| formula | case | functional | result |
|---|---|---|---|
| dication [Mn(NH3)3(H2O)3]²⁺ in water | octahedral, S = 5/2 | B3LYP-D4/C-PCM with no outer waters | Mn–NH3 bond length 2.241 Å; Mn–O(water) bond distance 2.287 Å |
| aqueous [Mn(NH3)4(H2O)2]³⁺ | octahedral, quintet | B3LYP-D4/C-PCM with no outer waters | Mn–NH3 bond length 2.046 Å; distance from Mn to the nearest coordinated water oxygen 2.233 Å; d_max(Mn–OH2) 2.238 Å |